Crystal  Case  Method  Remark  Cu 2p3/2 BE (vs. E_F, one-point calibration to experiment) [eV]  Cu 2p3/2 BE shift from the substrate signal [eV]
bare Cu(100)  surface Cu atom (bonded to H and 8 Cu; level with the adsorbate-free surface's top heavy atom) beside reacted SiH3(NiPr2) (split into C6H16NSi (on Cu) and H (on Cu)), coverage 0.99 per nm²  PBEsol ΔSCF on r2SCAN+rVV10 geometries  its lab check passed, but had no case like this; other products may be lower  932.70  -0.11